When K2CeNpN4 (space group P2/m, monoclinic) is calculated with r2SCAN, the magnetization M is 0.0 μB per atom.